DFT results

According to r²SCAN+rVV10 shifted to the HSE06 gap, tetragonal Cs2SCl4 (space group I4/mmm) has a RI (long-wavelength limit) of 1.81, an electronic contribution to the dielectric constant of 3.29, an index of refraction at 589 nm of 1.88, a double refraction at long wavelengths of 0.356, a birefringence at 589 nm of 0.421 and an Abbe number V_d of 18.
According to r²SCAN shifted to the HSE06 gap, cubic Cu5ZnO8 (space group F-43m) has a RI (long-wavelength limit) of 2.95, an electronic contribution to the dielectric constant of 8.71, an index of refraction at 589 nm of 3.56, a threshold energy for direct absorption of 1 per micrometer of 2.28 eV, a calculated energy difference ΔE (absorption onset minus band gap) of 0.15 eV and a threshold energy for direct absorption of 10 per micrometer of 2.48 eV.